Simulation summary

With LDA, we obtain for the (110) surface of BaSrTe2 (P4/mmm) (10.2 Å film) a valence band maximum below the vacuum level of 4.55 eV. With MS-B86bl, we obtain for ordered Sn0.25Si0.75(100) surface (Pmmn) (8.1 Å thick hydrogen-passivated film) a valence band maximum below the vacuum level of 4.83 eV. With r2SCAN, we obtain for NaTl2CrCl6(11-20) surface (P-3m1) (13.8-Å-thick slab) a valence band maximum below the vacuum level of 6.95 eV. With r2SCAN, we obtain for ScTaN2(11-20) surface (P63/mmc) (6.1-Å-thick slab) a valence band maximum below the vacuum level of 3.51 eV. Calculations on CdHg2STe2(100) surface (Imm2) (11.2-Å-thick slab) with PBEsol yield a valence band maximum below the vacuum level of 5.03 eV. Calculations on the (110) surface of KF (potassium fluoride) (Pm-3m) (13.5-Å-thick slab) with HSE06 yield a valence band maximum below the vacuum level of 6.82 eV. In experiments on KF (Fm-3m), the ionisation energy is 10.44 eV (photoelectric threshold). With r2SCAN+D3(BJ), we obtain for the (010) surface of CaZrO3 (calcium zirconate) (Cmcm) (15.5-Å-thick slab) a valence band maximum below the vacuum level of 3.14 eV. With N12, we obtain for GaB2P3(100) surface (Imm2) (5.1-Å-thick slab) a valence band maximum below the vacuum level of 5.41 eV. Calculations on the (110) surface of CaZnP (C2/m) (7.4 Å film) with r2SCAN yield a valence band maximum below the vacuum level of 3.96 eV. Calculations on AuAsO4(100) surface (I-4) (6.0-Å-thick slab) with TASK yield a valence band maximum below the vacuum level of 7.97 eV. With HISS, we obtain for the (110) surface of NpO2 (neptunium dioxide) (Fm-3m) (9.4-Å-thick slab) a valence band maximum below the vacuum level of 4.70 eV. Calculations on a neutral P vacancy (site 4 of 5) in a sheet of AsP5 (30-atom cell) with LAK (remark: doubtful) yield a valence band maximum below the vacuum level of 5.48 eV. With SCAN+rVV10, we obtain for a freestanding sheet of CaPS3 (R-3) (4 ML) a valence band maximum below the vacuum level of 7.12 eV. Calculations on K2MgGeSe4(001) surface (I-42m) (10.0-Å-thick slab) with PBEsol yield a valence band maximum below the vacuum level of 5.19 eV. With r2SCAN, we obtain for InGa5N6(100) surface (C2) (14.6-Å-thick slab) a valence band maximum below the vacuum level of 5.97 eV. With r2SCAN+rVV10, we obtain for F substituting for O (site 2 of 2) in a sheet of MoO2Cl2 (1 in 8) a valence band maximum below the vacuum level of 6.62 eV. With HISS+SOC, we obtain for the (010) surface of Ag2Se (silver selenide) (Pnma) (9.6-Å-thick slab) a valence band maximum below the vacuum level of 6.17 eV. Calculations on a thin (010)-oriented layer of Ag2PdF4 (thickness ≈ 9 Å, indices referred to the ordered cell) with r2SCAN-L yield a valence band maximum below the vacuum level of 5.97 eV. Calculations on scheelite erbium orthovanadate(001) surface (11.0-Å-thick slab) with HSE06 yield a valence band maximum below the vacuum level of 8.41 eV. With MVS, we obtain for the (001) surface of SnS (tin monosulfide) (P4/nmm) (17.2-Å-thick slab) a valence band maximum below the vacuum level of 4.56 eV. In experiments on SnS (Pnma), the ionisation energy is 4.71 eV (single crystal, 300 K, XPS). Calculations on a sheet of Sn2S3Te (C2/m) (1 layer) with rVV10 yield a valence band maximum below the vacuum level of 6.08 eV. With HSE12, we obtain for the (110) surface of Fr2Te3 (Cmc21) (6.9 Å film) a valence band maximum below the vacuum level of 4.53 eV. With optB88-vdW, we obtain for Ag2CdSiS3Te(010) surface (Cm) (15.7-Å-thick slab) a valence band maximum below the vacuum level of 5.65 eV. Calculations on a (010) film of CaPb2Te3 (about 10 Å thick, with Zn for the outermost Ca) with HSE06 yield a valence band maximum below the vacuum level of 4.82 eV.